Computed values

Crystal  Symmetry  System  Method  Remark  E_vac − EF [eV]
MgHfIr2  Fm-3m  (110) surface, 11.2 Å film  optB88-vdW  -  4.6
monoclinic LaCrOSe2  C2/m  (010) slab, d_slab = 3.9 Å  r²SCAN  -  4.9
monoclinic ZrVSe4  P21  (100) slab, d_slab = 11.1 Å  HSEsol  doubtful: the cells may differ in a second way, such as a distortion that only some of them made, so their differences needn't come from the stated change  5.9
monoclinic Rb4Hg2O  C2/m  (110) slab, d_slab = 8.2 Å  r²SCAN  -  1.8
hexagonal Pd3In  P63/mmc  (0001) slab, d_slab = 9.1 Å  HSE  -  4.8
Ti2Au2C  R-3m  (10-11) surface, 7.9 Å film  HSE  -  3.7
tetragonal Y4Al2O  I4/mmm  (100) slab, d_slab = 9.1 Å  DFT-LDA  -  3.1
MgScRhPd  F-43m  (110) surface, 6.7 Å film  HISS  -  4.0
orthorhombic Sc3BiTe2  Immm  (001) slab, d_slab = 6.2 Å  vdW-DF3-opt2  -  3.4
Nb2AgF12  -  O at the F position (site 3 of 6) in a sheet, 1 in every 24 substituted  r²SCAN+D3(BJ)-ATM  doubtful  8.4
Ti6C3N2  C2/m  (110) surface, 13.0 Å film  SG4  -  2.7
hexagonal Sc2ZrO  P63/mmc  (10-10) slab, d_slab = 5.4 Å  GGA-PBEsol  -  3.2
rhombohedral SrCa2Zn2Ga2  R-3m  (11-20) slab, d_slab = 11.2 Å  r²SCAN+SOC  -  3.4
monoclinic Ca2C2At  C2/c  (010) slab, d_slab = 4.2 Å  GGA-PBEsol  -  2.7
Ac4CoCl5  Immm  (100) surface, 6.0 Å film  vdW-DF2  -  3.1
Ni3Cu7  C2/m  (100) surface, 12.4 Å film  r²SCAN  -  4.3